Calculated properties

Au2Ag3Pd3In2 (Pm) (Pm order with 42% unlike pairs) was studied in WC (remark: doubtful: it includes the strain energy of another functional's geometry), where its total energy with respect to the Pm configuration with 67% unlike-atom pairs equals -35.28 meV atom⁻¹.